compound; space group; case; functional; remark; result; experiment
γ-Co2SiO4; -; neutral Co vacancy, 28-atom cell, from the pure elements; DFT (PBE); doubtful; defect formation enthalpy ΔH_f 0.90 eV; -
(010) SnCuAg2 surface; No. 11; 6.8 Å film; r2SCAN meta-GGA; doubtful: the k-mesh, or the interpolation on it, may be too coarse; average DOS within approximately ±0.2 eV of the Fermi level 0.368 states/eV per atom; -
InAs; -; (10-10) film, about 8 Å thick, with Sb for the outermost As; DFT-LDA; -; calculated minimum direct band gap 0.196 eV; -
(10-10) Ca2NH surface; No. 164; 9.0 Å film; HSE06@PBE; -; ionization potential 3.18 eV; -
rhombohedral CsGeCl3; R3m; (11-20) surface, 7.7 Å film; DFT (PBEsol); -; EA 2.72 eV; -
Mg4GeSiO8; No. 156; neutral interstitial O, 28-atom cell, from the pure elements; PW91; doubtful: it includes the strain energy of another functional's geometry; defect formation enthalpy ΔH_f 1.72 eV; -
beta-Si3N4; -; O dopant on a N site (site 2 of 2), 1 in 16; DFT-LDA; doubtful: it includes the strain energy of another functional's geometry; energy of substitution 1.32 eV; -
Pb2SSe; -; 2D sheet; HSE06 hybrid DFT; doubtful; ionization potential 4.74 eV; -
(10-10) Zn2CuIrLu4 surface; No. 166; 6.9 Å film; r2SCAN+D3(BJ); -; average DOS within approximately ±0.2 eV of the Fermi level 0.569 states/eV per atom; -
CSi4; No. 12; P dopant on a Si site (site 1 of 4), 4.17% P; DFT (PBE); -; "cell parameter a 7.032 Å; unit-cell edge length b 2.557 Å; unit-cell parameter c 16.13 Å; mean distance between the dopant and the closest atom 1.827 Å; ΔV_atom/V_atom 0.101 %"; -
AlSc2N3; No. 164; -; DFT (PBE); -; "cell parameter a 3.105 Å; unit-cell parameter c 7.553 Å; crystallographic density D_x 4.183 g/cm^3; avg. NN distance r_NN 2.174 Å; shortest nearest-neighbor distance 2.121 Å"; -
(110) GaAs surface; -; 18.3 Å film; PBE+D3(BJ); -; calculated minimum direct band gap 0.603 eV; bulk GaAs (zincblende, F-43m): band gap = 1.43 eV